MgHfN2 (space group I41/amd) / r²SCAN / electronic permittivity by r2SCAN 7.45
CdAlBiTe (space group R3m) / r²SCAN / electronic permittivity by r2SCAN 11.45
RuAl3 (space group P42/mnm) / r²SCAN / electronic permittivity by r2SCAN 17.43
Sc2TeO6 (space group P212121) / r²SCAN / electronic permittivity by r2SCAN 4.06
MgBe2As2 (space group P-3m1) / r²SCAN / electronic permittivity by r2SCAN 9.40
Ba3Si2As4 (space group C2/c) / r²SCAN / electronic permittivity by r2SCAN 8.56
Sr2Ti3O8 (space group C2/m) / r²SCAN / electronic permittivity by r2SCAN 4.35
chalcopyrite CdSnP2 / r²SCAN / electronic permittivity by r2SCAN 10.58; vs lab value: electronic permittivity 10 (chalcopyrite)
HfSe3 (space group P21/m) / r²SCAN / electronic permittivity by r2SCAN 10.69
PbSiO4 (space group I-4) / r²SCAN / electronic permittivity by r2SCAN 3.19
Sr2GaNbO6 (space group I4/m) / r²SCAN / electronic permittivity by r2SCAN 4.39
baddeleyite-type NbON / r²SCAN / electronic permittivity by r2SCAN 9.39
Li2Sr2Si5O13 (space group P-1) / r²SCAN / electronic permittivity by r2SCAN 2.55
MgCd2O3 (space group Cmc21) / r²SCAN / electronic permittivity by r2SCAN 4.28
CaBi2O4 (space group C2/m) / r²SCAN / electronic permittivity by r2SCAN 4.68
BeGeAs2 (space group I-42d) / r²SCAN / electronic permittivity by r2SCAN 11.08